Simulation summary

Formula & Space group & Method & V/N [Å³ per atom] \\
\hline
orthorhombic Cu$_2$SiSe$_2$S & Cmc2$_1$ & r2SCAN & 19.5 \\